Simulation summary

We ran r2SCAN on a Ga atom (bonded to 5 O; to 6 O without the defect; 2.33 Å from the defect) at an O vacancy holding one H (charge -1; as H on metal; the missing O was bonded to 2 In, 1 Ga and 1 Zn; nearest metals In at 1.3 Å, In at 2.1 Å, Ga at 2.3 Å, Zn at 2.7 Å and Ga at 3.4 Å) in amorphous InGaZnO4 (cooled at 3 K/ps) (remark: such values missed their lab check; a learned potential made the glass; metals trap two of the electrons, and in HSE06 such forms are almost never as stable as charge +1) and found that its quadrupole coupling C_Q of ⁷¹Ga is -11.1 MHz and its field-gradient asymmetry η is 0.79.